First-principles data

Q: What does optB88-vdW//rev-vdW-DF2 give for HCOOH* → CHOH* + O* on ethylbenzene-precovered Ru(0001) (1.3 molecules/nm²) (1.59 nm² cell, PhEt: ethylbenzene) (remark: the same calculation in rev-vdW-DF2 missed its lab check on clean surfaces' barriers)?
A: The forward barrier E<sub>a</sub>,fwd, referenced to the adsorbed reactant is 0.54 eV.